Simulation summary

Crystal & Symmetry & System & Method & E_vac − E_VBM [eV] & measured \\
\hline
monoclinic GdHfF7(001) & P2_1 & - & r²SCAN+rVV10 & 10.5 & - \\
cubic aluminum antimonide(110) & - & - & r²SCAN+rVV10 & 5.1 & ionisation energy 5.22 eV (single crystal, (110) face, 2e+17 carriers per cm³, 300 K, p-type, photoemission threshold) \\
orthorhombic Bi2TiO5(310) & Cmc2_1 & - & r²SCAN+rVV10 & 7.0 & - \\
blossite (copper pyrovanadate) & - & (110)-oriented surface & DFT (r2SCAN) & 7.6 & - \\
monoclinic CaLaMgTaO6(010) & Pc & - & DFT (r2SCAN) & 6.4 & - \\
orthorhombic LiAuS(010) & Fddd & - & DFT (r2SCAN) & 5.4 & - \\
chalcopyrite CdGeP2 & I-42d & (110) surface & r²SCAN+rVV10 & 5.6 & - \\
In2SbP & I-42d & (110) surface & r²SCAN+rVV10 & 5.1 & - \\
Th2N2Te & I4/mmm & (001) surface & DFT (r2SCAN) & 6.0 & - \\
chalcopyrite ZnGeSb2(110) & I-42d & - & r²SCAN+rVV10 & 4.8 & - \\
scheelite-type lead molybdate(101) & - & - & DFT (r2SCAN) & 6.2 & - \\
triclinic C18H5BO2NSClF10(010) & P-1 & - & r²SCAN+rVV10 & 6.6 & - \\
rhombohedral calcium nitride fluoride (Ca2NF) & R-3m & (0001)-oriented surface & DFT (r2SCAN) & 3.5 & - \\
A-type yttrium oxide(0001) & - & - & DFT (r2SCAN) & 6.6 & - \\
orthorhombic MnSnF4(010) & Cmc2_1 & - & r²SCAN+U & 6.7 & - \\
Lu2Mo4O15 & P21/c & (100) surface & DFT (r2SCAN) & 8.5 & - \\
tetragonal Al2TeSe2(110) & I4_1md & - & DFT (r2SCAN) & 5.6 & - \\
CdAs2O6 & P-31m & (10-12) surface & DFT (r2SCAN) & 7.6 & - \\
orthorhombic NaGdTi2O6(010) & Pmn2_1 & - & r²SCAN+U & 6.9 & - \\
monoclinic EuHfF7(001) & P2_1/m & - & r²SCAN+rVV10 & 9.4 & - \\
orthorhombic LiCaAs(210) & Pnma & - & r²SCAN+rVV10 & 4.3 & - \\
LiBaP & P63/mmc & (10-11) surface & DFT (r2SCAN) & 2.6 & - \\
LiCaN & Pnma & (011) surface & DFT (r2SCAN) & 2.8 & - \\
tetragonal Ba2O(SO4) & I4/mcm & (112)-oriented surface & DFT (r2SCAN) & 3.6 & - \\
rhombohedral BaHf(BO3)2(0001) & R-3c & - & DFT (r2SCAN) & 4.2 & - \\
monoclinic ScIrO4(100) & P2_1/c & - & DFT (r2SCAN) & 5.5 & - \\
monoclinic AgMgGaTe3(010) & Cc & - & DFT (r2SCAN) & 5.4 & - \\
CuPS & Pbcn & (100) surface & DFT (r2SCAN) & 4.6 & - \\
orthorhombic LiNb6Cl19(001) & Pmma & - & r²SCAN+rVV10 & 5.9 & - \\
rhombohedral In3CrF6(01-12) & R-3 & - & r²SCAN+U & 4.9 & - \\
rhombohedral Zn5Se4S(11-20) & R3m & - & r²SCAN+rVV10 & 6.0 & - \\
Cs2NaTlF6 & Fm-3m & (100) surface & DFT (r2SCAN) & 6.7 & - \\